First-principles data

crystal	symmetry	case	theory	remark	electron affinity [eV]	measured
AuAlS2	P2/c	(010) surface, 10.6 Å film	GGA-PBEsol	-	4.06	-
Cd2ZnS3	#31	(010) face, 12.1 Å thick film	GAM	-	4.03	-
Sr2YTaO6	#14	(010) face, 8.8 Å thick film	r2SCAN+D3(BJ)-ATM	-	1.82	-
Ga3PAs2	#9	(010) face, 17.8 Å thick film	r2SCAN meta-GGA	-	4.06	-
HfSn4SSe9	#8	2D slab, 1L	rev-vdW-DF2	doubtful	5.64	-
K2S2O5	P21/m	(010) surface, 9.2 Å film	vdW-DF2	-	3.06	-
alpha-TeO2	-	(101) face, 8.1 Å thick film	WC	-	3.50	-
CaSe2O5	#15	(001) face, 5.4 Å thick film	GGA-PBEsol	-	2.77	-
Pb4SnSeTe4	R-3m	(11-20) surface, 4.5 Å film	SOGGA	-	3.51	-
SrGe2As2	#166	2D slab, 1L	HSEsol	-	3.50	-
CdSnS2	#186	(11-20) face, 10.2 Å thick film	r2SCAN meta-GGA	-	3.72	-
WMoS3Se	#26	2D slab, number of layers: 3	rVV10	doubtful	5.14	-
MgHgZnS3	#44	(010) face, 8.0 Å thick film	PBEsol+D3(BJ)+U	-	4.25	-
CdS	R3m	(11-20) surface, 4.1 Å film	GGA-PBEsol	-	3.83	CdS (P63mc): electron affinity = 4.5 eV
CsKPdH4	#119	(100) face, 15.2 Å thick film	HSE06 hybrid DFT	-	1.57	-
CuAsF5	#15	2D slab, 1L	HSEsol	not the ground state	5.96	-